Computed values

Ta₂Nb₄PtAl in No. 47, (021) surface plane by DFT-r2SCAN => surface energy 2.6 J/m2
Y4Si3H4Br4F10 in P-1, (001) surface by DFT-r2SCAN => surface energy 0.0 J/m2
SmAc₃Be₄O₁₀ in No. 1, (11̄1) surface plane by DFT-r2SCAN => surface energy 1.2 J/m2
LaBN₂ in No. 4, (101̄) surface plane by r2SCAN+rVV10 => surface energy 1.3 J/m2
NbRuB in No. 51, (100) surface plane by DFT-r2SCAN => surface energy 3.0 J/m2
NiZnAl₄ in No. 125, (101) surface plane, no spin by DFT-r2SCAN => surface energy 1.2 J/m2
KBaNb₂O₆ in No. 225, (211) surface plane by DFT-r2SCAN => surface energy 1.2 J/m2
LaPt₄Cu in No. 187, (112̄2) surface plane by DFT-r2SCAN => surface energy 1.6 J/m2
CaV₂O₆ in No. 12, (101̄) surface plane by DFT-r2SCAN => surface energy 0.6 J/m2
TmGeO in No. 164, (0001) surface plane by DFT-r2SCAN => surface energy 1.2 J/m2
FeCoAl in No. 156, (112̄0) surface plane by DFT-r2SCAN => surface energy 2.2 J/m2
monoclinic Ga₂Se₃, (133̄) surface plane by DFT-r2SCAN => surface energy 0.5 J/m2
KLi₂Al₃AsP₃ in No. 44, (103) surface plane by r2SCAN+rVV10 (remark: may be polar) => surface energy 0.8 J/m2
(BF3)(SOF2)(CF4)2 in P1, (100) surface by r2SCAN+D4 => surface energy 0.1 J/m2
ZnMoO₄ in No. 2, (011̄) surface plane by DFT-r2SCAN => surface energy 0.3 J/m2
NaCuF₂ in No. 166, (112̄0) surface plane by r2SCAN+rVV10 => surface energy 0.4 J/m2
Hf4Be4AlGe3 in P-6m2, (21-31) surface by DFT-PBEsol => surface energy 2.2 J/m2
SrBe₄ZrO₇ in No. 186, (213̄0) surface plane by DFT-r2SCAN => surface energy 1.6 J/m2
Y4Ni3ZrO14 in R-3m, (10-17) surface, no spin by r2SCAN+U (remark: may be polar) => surface energy 1.5 J/m2
ZnGaAlO₄ in No. 74, (013) surface plane by DFT-r2SCAN (remark: may be polar) => surface energy 1.7 J/m2
TbInF₄ in No. 8, (001) surface plane by DFT-r2SCAN => surface energy 0.0 J/m2
Be₈Si₃ in No. 72, (001) surface plane by DFT-r2SCAN (remark: perhaps lowered by a distortion) => surface energy 0.5 J/m2
HgZnSnS4 in I-4, (121) surface by r2SCAN+rVV10 => surface energy 0.6 J/m2
CaZrO₃ in No. 148, (011̄2) surface plane by DFT-r2SCAN => surface energy 1.2 J/m2
LuAlO₃ in No. 206, (100) surface plane by DFT-r2SCAN => surface energy 1.7 J/m2
Y₂Zn₁₇ in No. 166, (011̄2) surface plane by DFT-r2SCAN => surface energy 1.3 J/m2
SiAs₁₂O₂₀ in No. 82, (100) surface plane by DFT-r2SCAN (remark: perhaps lowered by a distortion) => surface energy 0.4 J/m2
Cu2Mg5Cd3I18 in P321, (10-12) surface by r2SCAN+rVV10 => surface energy 0.2 J/m2
Pb₃Bi₂Te₆ in No. 63, (001) surface plane by r2SCAN+rVV10 => surface energy 0.3 J/m2
Co₂NiB in No. 62, (201) surface plane by DFT-r2SCAN => surface energy 2.6 J/m2
ScSbTe2I2 in C2/m, (10-1) surface by r2SCAN+D4 => surface energy 0.2 J/m2
Fe3Si in Pm-3n, (100) surface by DFT-r2SCAN => surface energy 2.3 J/m2